Computed values

zinc(II) oxide (ZnO) (P63mc), WZ, (10-11)[-12-10] shear loading, other σij = 0
functional: r2SCAN
length of the most stretched Zn–O bond at 17.5% shear strain: 1.981 Å
length of the most stretched Zn–O bond at 21% shear strain: 1.986 Å
length of the most stretched Zn–O bond at 24.5% shear strain: 1.991 Å
length of the most stretched Zn–O bond at 26.4% shear strain: 1.997 Å
length of the most stretched Zn–O bond at 28% shear strain: 2.001 Å
length of the most stretched Zn–O bond at 28.9% shear strain: 2.007 Å